Crystal  Case  Functional  Remark  Minimum sodium–carbon separation r_min [Å]  Radial force constant of the shortest Na–C pair [eV/Å²]  Sodium–carbon separation for the 2nd through 4th closest neighboring carbon atoms [Å]  Radial force constant k_r between Na and each of the 2nd to 4th closest neighbouring C atoms [eV/Å²]
diamond (C)  Na_C defect, charge state +1, 2 unpaired electrons  DFT-HSE06  its small supercell probably lowers the symmetry; rough, as its spin state depends on the k-points  1.89  17.9  1.91  16.6